First-principles data

[r²SCAN] SrAl2As2 (R-3m), neutral Al interstitial, 35-atom cell: largest shift of a host atom = 0.119 Å
[r²SCAN] Ti5Sn3O (P63/mcm), neutral O interstitial, 36-atom cell: largest shift of a host atom = 1.141 Å
[r²SCAN] Sc4Ru3Co (I4/mmm), neutral C interstitial (C_i), 32-atom cell: largest shift of a host atom = 0.213 Å
[r²SCAN] Zr6N2O (Pnnm), neutral B interstitial (B_i), 36-atom cell: largest shift of a host atom = 0.153 Å